[TASK] N_O near the a-HfO2/a-InGa3Zn2O8 interface, 2.3 Å into the amorphous InGa3Zn2O8 from interface 1, at a site bonded to 2 Ga + 1 In (remark: one site in one model; includes a wider rearrangement of the stack; not converged with the cell's size; its depth differs with its charge; the same calculation in HSE06 missed its lab check): Fermi level above the amorphous InGa3Zn2O8 VBM at which charge states +4 and +1 have equal formation energy = 1.40 eV
[hybrid DFT (HSE06)] alpha-quartz SiO2 (space group P3_221), complex of a substitutional carbon impurity at the silicon site and a substitutional hafnium impurity at the silicon site, in its lowest form at each charge (remark: the supercell may bias an open shell's anisotropy; not checked against measurements): thermodynamic transition level ε(+1/0) relative to the valence band maximum at a hydrostatic volumetric strain of -1.5% = 1.142 eV, thermodynamic transition level ε(+1/0) relative to the valence band maximum at a hydrostatic volumetric strain of +1.5% = 1.268 eV, (+1/0) charge transition level above the VBM at -2% biaxial strain in the (001) plane = 1.027 eV, (+1/0) charge transition level above the VBM at +2% biaxial strain in the (001) plane = 1.425 eV, ε(+1/0) − E_VBM for the lowest-energy orientation under [100] uniaxial stress at -1% strain = 1.103 eV, ε(+1/0) − E_VBM for the lowest-energy orientation under [100] uniaxial stress at +1% strain = 1.199 eV
[r2SCAN+rVV10 on rev-vdW-DF2 geometries] bare MgO(100), ordered monolayer of the alcohol C12H26O (R-OH → RO* + H*, R = dodecyl, H* on a surface anion), 3.25 molecules per nm², 2 per cell (remark: not checked against measurements; protons moved, so the layer isn't quite the equation's product): per-molecule reaction energy ΔEr (from the uncoated surface and gaseous reactant, ΔEr < 0 favorable) = -1.71 eV
[HISS] monoclinic HfO2 (space group P21/c), Si on Hf's site next to W on Hf's site, net spin 1 μB at charge +3 and 0 μB at charge +2 (remark: the same atoms are lower as another defect; such values missed their lab check): PL FWHM (0 K, electron capture, initial charge +3) = 0.58 eV
[PBEsol on HSE06 geometries] 4H-SiC (space group P63mc), C on Si's site next to C on Si's site, 4H polytype, charge +1, spin 1/2, on the quasi-cubic site of Si and the quasi-cubic site of Si, about C1 symmetry, nucleus: Si with 4 C at 1.88 to 1.92 Å, 4.29 Å from the atom with the most spin (remark: the isotropic part lacks core polarization): ²⁹Si Fermi contact term = -18.9 MHz, anisotropic part b of the silicon-29 hyperfine interaction (where A∥ = a + 2b) = -2.85 MHz
[DFT (r2SCAN)] amorphous In-Ga-Zn-O (In:Ga:Zn = 5:1:6), Zn atom (neighbours O at 1.90, 1.97, 1.99 and 2.09 Å; nearest metal Ga at 2.93 Å; 3.14 Å from the defect) at interstitial H (charge +1; as a hydroxyl; nearest metals Zn at 2.4 Å, Ga at 2.6 Å, Zn at 2.6 Å, Zn at 2.7 Å and In at 2.8 Å) (remark: not checked against measurements; a learned potential made the glass; without the cell's charged background, about 0.2 eV higher per unit of positive charge; with the core hole its sign may differ): initial-state Zn 1s core-level shift (CLS) from the mean Zn binding energy in the defect-free film = 0.46 eV, initial-state Zn 1s core-level shift (CLS) from the same atom's binding energy in the pristine structure = 0.43 eV
[HSE06 ΔSCF on r2SCAN+rVV10 geometries] unpassivated germanium (100) in the p(2×2) tilted-dimer structure, C atom (in C5H5Mg; bonded to H, 2 C and Mg; one of 5 alike) of the adsorbed product of the step MgCp2 → Mg(C5H5)* + C5H5*, coverage 0.78 per nm² (remark: not checked against measurements; the product may have lower forms): C 1s binding energy shift relative to C bonded to H, 2 C and Mg in gas-phase MgCp2 = -1.02 eV
[rev-vdW-DF2] (10-10) surface of GaN with one NH2 group bonded to each outermost gallium and one hydrogen atom to each outermost nitrogen, band of the Ga-N stretch of NH2 bonded to Ga (2 modes per cell) at the reacting site before the step N-H* + SiMe3(NMe2) → N-SiMe3* + HNMe2, 1.0 nm² cell (remark: not checked against measurements): infrared band strength per cell for out-of-plane polarisation = 26 km/mol